First-principles data

formula & symmetry & system & theory & remark & result \\
\hline
Sr2HfS4 & Pbam & (100) slab, 18.2 Å thick & r2SCAN & - & surface energy γ 0.91 J m⁻² \\
Sn2O3 & R-3 & two-dimensional crystal, 2 layers thick & r2SCAN+rVV10 & - & average nearest-neighbor distance ⟨d_NN⟩ 2.079 Å; thickness excluding van der Waals radii 11.30 Å; mean interlayer d-spacing 6.883 Å \\
ordered Pb4Se1.5S1.5 & C2/m & - & SevenNet-l3i5 (machine-learned potential) & - & formation energy -0.37 eV atom⁻¹ \\
Sc5In2Al & I4/mmm & (100) surface, 4.5 Å film & r2SCAN+D3(BJ)-ATM & - & surface energy γ 1.19 J m⁻² \\
B2 NiAl & - & - & PBEsol & - & average DOS within approximately ±0.4 eV of the Fermi level 0.438 states/eV per atom \\
Fe2CoNi & Cm & neutral iron on the nickel site, 36-atom supercell & r2SCAN & - & mean radial displacement of the defect's first coordination shell (positive outward) 0.019 Å; largest displacement of a host atom 0.081 Å \\
ZnSnF6 & R-3 & - & BEEF-vdW & doubtful: it includes the strain energy of another functional's geometry & formation energy -2.51 eV atom⁻¹ \\
Y3GeTe2 & Immm & neutral yttrium vacancy (site 2 of 2), 30 atoms per supercell, pure elements as reference & PBEsol & - & defect formation energy 2.89 eV \\
Co3Si & P63/mmc & W substituting for Co, 1 in 18 & r2SCAN & - & energy of substitution 0.46 eV \\
TaWMo2N4 & C2 & neutral tungsten on the molybdenum site (site 2 of 2), 24 atoms per supercell, pure elements as reference & r2SCAN+SOC & - & defect formation energy 0.51 eV \\
Y2AsSb & P63/mmc & (11-20) surface, 8.3 Å film & HSE06 & doubtful: it includes the strain energy of another functional's geometry & surface energy γ 1.09 J m⁻² \\
Ag3ZnIn8 & Pm-3m & (111) slab, 3.8 Å thick & PBEsol & - & surface energy γ 0.57 J m⁻² \\
LaPtGa3 & I4mm & (100) slab, 4.3 Å thick & r2SCAN+SOC & - & average DOS within approximately ±0.2 eV of the Fermi level 0.859 states/eV per atom \\
MnPt14Pd & P4/mmm & - & PBEsol & - & a 5.513 Å; lattice constant c 7.831 Å \\
NaLi2LaP2 & P-3m1 & - & LDA+SOC & - & formation energy -0.98 eV atom⁻¹ \\
ordered PbS0.2Se0.8 & I4/m & (001) slab, 12.1 Å thick & N12 & - & valence band maximum below the vacuum level 4.22 eV \\
BeCuGaSe3 & Cm & - & HSE06 & - & a 12.77 Å; b 3.841 Å; lattice constant c 5.506 Å; volumetric mass density 5.167 g/cc; average nearest-neighbor distance ⟨d_NN⟩ 2.285 Å; β (conventional cell) 115.5 ° \\
AgAuSn2Sb2 & Pca21 & - & r2SCAN & - & average DOS within approximately ±0.4 eV of the Fermi level 0.323 states/eV per atom \\
Ti10NiSnSb4 & C2 & neutral Ni-on-Ti antisite (15-fold site), 32-atom cell, from the pure elements & optPBE-vdW & doubtful: it includes the strain energy of another functional's geometry & defect formation energy 0.80 eV \\
ordered Sc3Sn0.5Ge0.5S2 & C2/m & - & r2SCAN & - & formation energy -1.66 eV atom⁻¹ \\
NbWMo2 & F-43m & (110) slab, 6.7 Å thick & MACE-MPA-0 (machine-learned potential) & - & surface energy γ 2.87 J m⁻² \\
Mg2Pd3Cu3 & Pmmm & neutral magnesium on the copper site (next to 4 Cu, 4 Mg and 4 Pd), 32-atom supercell & PBEsol & - & average DOS within approximately ±0.4 eV of the Fermi level 0.245 states/eV per atom \\
ordered ZnSiP0.5As1.5 & C2 & - & TASK & - & computed electronic band gap 1.87 eV \\
PdNiIn3 & P-3m1 & (10-10) slab, 11.5 Å thick & HSEsol & - & computed electronic band gap 0.00 eV \\